Computed values

Crystal, Space group, Case, Theory, Surface energy γ [J/m²]
tetragonal BiY2O2, I4/mmm, (0 0 1) facet, DFT (r2SCAN), 1.00
orthorhombic Ir7Nb5, Pmm2, (0 1 0) facet, DFT (r2SCAN), 2.26
monoclinic Bi2BaO4, C2/c, (3 1 -2) facet, DFT (r2SCAN), 0.25
orthorhombic cadmium metastannate, Pnma, (0 0 1) facet, DFT (r2SCAN), 1.37
rhombohedral Ba2PbAs2O8, R-3m, (11-26) facet, DFT (PBEsol), 0.53
LaZn2PN4, I-42m, (102) surface, DFT (r2SCAN), 1.52
corundum-type diindium trioxide, -, (0001) facet, r2SCAN+rVV10, 1.57
tetragonal ZnZr2Sb3, P-4m2, (0 0 1) facet, DFT (r2SCAN), 0.67
tetragonal Au5AgSi, P4/mmm, (0 0 1) facet, DFT (r2SCAN), 0.82
tetragonal Mg12Nd, I4/mmm, (3 1 0) facet, DFT (r2SCAN), 0.87
orthorhombic holmium orthoaluminate, -, (1 2 0) facet, DFT (r2SCAN), 1.90
Mg2AgGa3, Pmm2, (100) surface, DFT (r2SCAN), 0.66